Computed values

formula, symmetry, case, method, remark, isotropic ⁹¹Zr hyperfine coupling a [MHz]
baddeleyite (O2Zr), -, "defect pair of N substituting for O and La substituting for Zr (NO–LaZr), charge +1, spin 1/2, on the O site with 3 Zr at a mean 2.09 Å, about C1 symmetry, nucleus: Zr with 7 O at 2.04 to 2.31 Å, 3.15 Å from the atom with the most spin", hybrid DFT (HSE06), the isotropic part is numerically unsure by about 3 MHz; the isotropic part lacks core polarization, -16.4
ordered Hf0.5Zr0.5O2, "Pc, No. 7", "defect pair of Si substituting for Hf and La substituting for Zr (SiHf–LaZr), polar orthorhombic phase, Hf and Zr in alternate (001) planes, charge 0, spin 1/2, about C1 symmetry, nucleus: Zr with 7 O at 2.03 to 2.41 Å, 2.05 Å from the atom with the most spin", DD-PBE0 on HSE06 geometries, "a lower, rearranged state exists; the isotropic part is numerically unsure by about 3 MHz; the isotropic part lacks core polarization", 8.23